First-principles data

gas-phase dissociation SiH3(iBu)⁺ → SiH3⁺ + iBu by ωB97M-V//ωB97X-D3(BJ) (remark: not checked against measurements) -> dissociation energy at 0 K 2.13 eV